DFT results

r2SCAN+rVV10 gives Ba(OH)Br·2H2O in No. 129 an average phonon frequency of the Ba atoms of 92 cm^-1, an average phonon frequency of the O atoms of 377 cm^-1, an average phonon frequency of the H atoms of 1625 cm^-1 and an average phonon frequency of the Br atoms of 92 cm^-1.